cubic BaPt₄Cd [F4̄3m, #216], (001)-plane biaxial strain: +2% by DFT-HSE06 => computed E_g 0.00 eV
orthorhombic KBeBr₃ [Cmc2₁, #36] by evGW0@PBEsol => computed E_g 6.85 eV
TiRh [P2/m] by DFT-r2SCAN => computed E_g 0.00 eV; vs experimental value: TiRh (phase not stated): band gap = 0 eV (a metal, no gap)
tetragonal Lu₃GaAlN₅ [I4mm, #107] by DD-r²SCANH => computed E_g 1.06 eV
rhombohedral LiNbSe₃ [R3c, #161] by r²SCAN0 => computed E_g 1.96 eV
tetragonal LiSrN [P4₂/mmc, #131] by HLE16 => computed E_g 1.34 eV
tetragonal LaRu₂Cu₂C [P4/mmm, #123] by DFT-HSE06 => computed E_g 0.00 eV
cubic BaSrMgMoO₆ [F4̄3m, #216], 10 GPa by DFT-HSE06 => computed E_g 3.52 eV
tetragonal ZrSn [P4/mmm, #123] by DFT-HSE06 => computed E_g 0.00 eV
trigonal ScGaCu₂O₄ [P3̄m1, #164], periodic 1/1 multilayer by WC => computed E_g 1.00 eV
cubic ordered VW₀.₅Mo₀.₅ [Fm3̄m, #225] by optB86b-vdW => computed E_g 0.00 eV
2Ha-tantalum(IV) selenide by HSE06+D3(BJ) => computed E_g 0.00 eV; vs experimental value: band gap = 0 eV (2H, a metal, no gap)